Crystal  Case  Functional  Remark  Smallest bonded W–W distance [Å]  Longest W–W bond length [Å]  W–Cl(ads) bond length [Å]
W(110) (clean surface)  surface W atom (bonded to 10 W, and to Cl of the adsorbate; 0.1 Å above the adsorbate-free surface's top heavy atom) beside intact adsorbed SiMe3Cl, 0.88 nm⁻² coverage  r2SCAN+rVV10  at best metastable, as a reacted form is lower  2.75  3.18  2.64